Computed values

When Li3AlGeO5 (No. 33) is calculated with HSE06, the computed minimum direct energy gap is 6.09 eV.